First-principles data

Within ωB97X-D3(BJ), the product complex of the gas-phase ligand exchange RhCl(CO)2 + Si2H6 → RhH(CO)2 + SiH3SiH2Cl (singlet) is found to have a Rh–Cl separation for the bond that undergoes scission in the reaction of 3.44 angstrom, a Rh-Cl MBO (bond broken on reaction) of 0.06, a Si–H separation for the bond that undergoes scission in the reaction of 2.47 angstrom, a Si-H MBO (bond broken on reaction) of 0.09, a d(Rh–H) for the bond formed by the reaction of 1.59 angstrom and a rhodium-hydrogen bond order from Mayer analysis for the bond that the reaction forms of 0.76.
the reactant complex of the gas-phase ligand exchange RhCl(PF3)2 + Si2H6 → RhH(PF3)2 + SiH3SiH2Cl (singlet) was studied in ωB97X-D3(BJ), where its Rh–Cl separation for the bond that undergoes scission in the reaction equals 2.33 angstrom, its Rh-Cl MBO (bond broken on reaction) equals 0.78, its Si–H separation for the bond that undergoes scission in the reaction equals 1.60 angstrom, its Si-H MBO (bond broken on reaction) equals 0.60, its d(Rh–H) for the bond formed by the reaction equals 1.73 angstrom and its rhodium-hydrogen bond order from Mayer analysis for the bond that the reaction forms equals 0.36.